Calculated properties

Formula & Space group & System & Theory & Remark & Result \\
\hline
O8 Si2 Sn1 Ti1 & P3 & at 1.5 GPa & PBEsol & doubtful & ΔV/V$_{0}$ -5.266 % \\
Al3 As1 Sb2 & P3m1 & -3% biaxial strain in the (10-10) plane & PBE0@PBE & - & calculated band gap 1.55 eV \\
NbRu2Mn & Fm-3m & - & PBE & - & ΔH$_{f}$ -0.17 eV per atom \\
Pt1 S4 W1 & P2/m & at 0.5 GPa & r2SCAN & - & DOS within ~0.2 eV of E$_{F}$ 0.426 states/eV per atom \\